Simulation summary

PBEsol ΔSCF on r2SCAN+rVV10 geometries predicts that an O atom (in CHO2; bonded to C, and to La of the surface; accepting an H bond from O) of reacted HCOOH (split into CHO2 (on La) and H (on O)) on hexagonal La2O3 with a bare (0001) surface (at a coverage of 0.83/nm²) (remark: not checked against measurements; other products may be lower; a little less sure, as it converged slowly) has a ΔBE(O 1s) vs. O bonded to C in HCOOH(g) of -2.51 eV.